First-principles data

crystal & space group & case & functional & remark & result \\
\hline
Mg3Zn5S8 & P3m1, no. 156 & P incorporated on the S sublattice (site 5 of 8), 1/24 substitution & r²SCAN+D3(BJ) & - & total spin magnetic moment of the cell 1 Bohr magnetons; largest on-site spin moment 0.463 Bohr magnetons \\
K2NiO2 & - & film, in (110) orientation,, around 11 Å in thickness & GGA-PBEsol & - & magnetization M 0.40 Bohr magnetons per atom \\
Ti2CuAl3 & P63/mmc & (10-10) surface, 4.4 Å film & r2SCAN meta-GGA & - & magnetization M 0.37 Bohr magnetons per atom \\
CaAu2In2 & I4/mmm, no. 139 & - & HSE06 hybrid DFT & doubtful: it includes the strain energy of another functional's geometry & formation energy from the elements -0.50 eV/atom \\
BaBF5 & Pmn21 & (100) surface, 12.4 Å film & HSE06 hybrid DFT & - & average nearest-neighbor distance 1.735 Å; vertical distance between the film's topmost and bottommost nuclei 12.57 Å; smallest interatomic separation 1.361 Å \\
RaIn2P2 & P63/mmc & neutral Ra vacancy, 30-atom cell & r2SCAN meta-GGA & doubtful & total spin magnetic moment of the cell 0.444 Bohr magnetons; largest on-site spin moment 0.011 Bohr magnetons \\
Y2Pt3CuGa4 & P-4m2, no. 115 & neutral interstitial Y, 30 atoms per supercell, pure elements as reference & BEEF-vdW & doubtful: it includes the strain energy of another functional's geometry & formation enthalpy 2.00 eV \\
Ni5As & C2/m, no. 12 & (110) slab, thickness t = 8.1 Å & DFT-LDA & - & workfunction 5.12 eV \\